Simulation summary

Crystal  Case  Theory  Remark  Result
dissociative electron ionisation of isolated Rh(NH3) (products: Rh, NH3⁺, 2 e⁻)  -  CCSD(T)//ωB97X-D3(BJ)  not checked against measurements; spin-contaminated; a ground state's spin is unsure; an atom's spin-orbit lowering may be too small  thermochemical onset at 0 K 10.97 eV
Mg replacing Al in amorphous Al2O3 between ruthenium (0001) electrodes  interface 1, 2.4 Å from the electrode's outermost plane, site bonded to 3 O and 2 Ru, 10.5×10¹³ /cm²  r²SCAN  one site in one model; only its sign was checked against measurements  ΔΦ_B,n (> 0 when the effective work function increases) 0.27 eV
OH-terminated amorphous SiO2 (4.1 OH nm⁻²)  band of the Si-O stretch of OH bonded to Si (mixed with the motion of the slab's own bonds; one mode per cell) at the reacting site after the step O-H* + SiPh(OMe)3 → O-SiPh(OMe)2* + MeOH, 1.5 nm² supercell  rev-vdW-DF2  one small patch, and a learned potential made the glass; the product may have lower forms  average length of the stretching bonds 1.619 angstrom
AlH(CH3)2F(ads) → AlH(CH3)2(ads) + F(ads) on RhAl(110) with mixed Al/Rh termination  -  harmonic transition-state theory on rev-vdW-DF2  this method missed its lab check on barriers; a bond is so stretched that an adsorbate may be little more than its pieces  log10(k_rev/s⁻¹) at 300 °C, per site at unit coverages 9.4